Computed values

Compound; Symmetry; System; Theory; Remark; Result
Mo(110)/monoclinic HfO₂(010)/Mo(110) with an excess of 5.6 O atoms nm⁻²; -; "O atom (bonded to 4 Hf at 2.12 to 2.40 Å; 2.2 Å from the defect's centre; 4.0 Å into the monoclinic HfO2(010) from the electrode's outer plane) at an O vacancy (1.9 Å into the monoclinic HfO2(010) from the electrode's outer plane) in a stack"; r2SCAN ΔSCF; "atoms' shifts narrowly missed their lab check; one small model of the interface"; O 1s core-level shift relative to the same atom in the defect-free structure 0.15 eV
Si(100)-(2×1), with one NH2 and one H on each dimer, and every NH2 on the same side of the row; -; "O atom (in C2H4O2; bonded to H and C) of reacted acetic acid (inserted into a surface Si-Si bond), coverage 0.85 per nm²"; r2SCAN ΔSCF on r2SCAN+rVV10 geometries; "not checked against measurements; other products may be lower"; "BE(O 1s) − BE(O 1s of O bonded to H and C in gaseous AcOH) -3.26 eV; initial-state part of the O 1s shift (relative to O bonded to H and C in gaseous AcOH) -0.96 eV; final-state (screening) part of the O 1s shift (relative to O bonded to H and C in gaseous AcOH) -2.30 eV"
β-Ga2O3; C2/m; Te on O's site, charge 0, on the O site with 3 Ga at 1.84 to 1.94 Å, atom: O with 4 Ga at 1.87 to 2.13 Å, 4.3 Å from the defect; PBEsol ΔSCF on r2SCAN geometries; such values missed their lab check; "O 1s XPS chemical shift vs. the equivalent site in the defect-free crystal 0.22 eV; O 1s core-level shift with respect to the site-averaged pristine bulk value 0.33 eV"
amorphous InGaZnO₄ quenched at 270 K/ps; -; "O atom (of a hydroxyl; neighbours Zn at 2.03 Å (which has 4 O), Zn at 2.07 Å (4 O), In at 2.33 Å (6 O); H at 0.965 Å; 0.97 Å from the defect) at interstitial H (charge +1; as a hydroxyl; nearest metals Zn at 2.6 Å, Zn at 2.6 Å, Zn at 2.7 Å, In at 2.9 Å and Ga at 3.1 Å)"; r2SCAN ΔSCF; "a learned potential made the glass; without the cell's charged background, about 0.2 eV higher per unit of positive charge"; ΔEB(O 1s) with respect to the pristine-film O average 1.58 eV
amorphous In-Ga-O with In:Ga = 3:1; -; random atom, defect-free; r2SCAN ΔSCF; "not checked against measurements; a learned potential made the glass"; "mean O 1s binding-energy shift of the 5 sites coordinated by 3 In and 1 Ga, referenced to the mean for O in the defect-free film 0.33 eV; O 1s core-level shift (CLS) averaged over the 6 sites with 4 In as bonded neighbours and referenced to the mean O binding energy in the defect-free film 0.11 eV; mean O 1s binding-energy shift of the 6 sites coordinated by 1 In and 2 Ga, referenced to the mean for O in the defect-free film 0.04 eV"
Hf₀.₅Zr₀.₅O₂/SiO₂ gate stack on Si(001); -; "O atom (bonded to 1 Si at 1.57 Å and 1 Zr at 2.01 Å with an angle of 125°; 0.2 Å into the amorphous Hf0.5Zr0.5O2 from the SiO2/Hf0.5Zr0.5O2 interface nearest the channel's upper face) in a stack"; HSE06 ΔSCF; "atoms' shifts narrowly missed their lab check; one small model of the interface; includes this model's interface dipole"; ΔEB(O 1s) relative to the average inside the amorphous SiO₂ on the upper channel face -1.64 eV
c-In₂O₃; -; substitutional Zn on the In site adjacent to substitutional F on the O site, charge 0, on the In site with 6 O at 2.13 to 2.23 Å, atom: O with 1 Zn at 2.04 Å and 3 In at 2.16 to 2.20 Å, 2.0 Å from the defect; PBEsol ΔSCF on r2SCAN geometries; such values missed their lab check; O 1s core-electron binding energy shift (ΔCEBE) relative to the pristine lattice -0.26 eV
amorphous phase of In-Ga-Zn-O with 1:1:2 cation stoichiometry; -; "O atom (neighbours Ga at 1.78 Å (which has 3 O), Zn at 1.96 Å (4 O), Zn at 2.02 Å (4 O); 3.41 Å from the defect) at an O vacancy (charge +2; the missing O was bonded to 1 In, 1 Ga and 2 Zn; nearest metals Zn at 2.4 Å, In at 2.5 Å, Zn at 2.7 Å, Zn at 2.9 Å and Ga at 3.0 Å)"; LAK ΔSCF on r2SCAN geometries; "not checked against measurements; a learned potential made the glass; includes a lasting rearrangement of the glass; without the cell's charged background, about 0.2 eV higher per unit of positive charge"; ΔEB(O 1s) with respect to the pristine-film O average 0.57 eV